Computed values

formula, space group, case, functional, remark, energy measured from that of the Pm ordering with an unlike-pair fraction of 30% [meV per atom]
monoclinic ordered Hf0.25Ti0.75Si, "Pm, no. 6", Pm atomic arrangement with 40% mixed pairs, PW91, doubtful: it includes the strain energy of another functional's geometry, 3.725